First-principles data

Formula, Symmetry, Method, Result
K2Tl2HgBr6, C2/m, r2SCAN+rVV10, mean Bader basin volume (K) 21.7 Å³; mean Bader basin volume (Tl) 33.2 Å³; mean Bader basin volume (Hg) 21.6 Å³; mean Bader basin volume (Br) 40.2 Å³
PmZn3P3, "P6_3/mmc, hexagonal", r2SCAN, electron mass (in the ab plane) 0.38 m_e; electron mass (along c) 0.81 m_e
K2Ce(NO3)6, P21/c, r2SCAN+SOC, valence spin splitting 0.00 meV; valence spin splitting coefficient α 0.00 eV Å; conduction spin splitting 0.00 meV; conduction spin splitting coefficient α 0.00 eV Å
Mn2CoZnN, "P4/mmm, tetragonal", r2SCAN, log moment slope with log volume 0.53; hydrostatic bulk modulus 164 GPa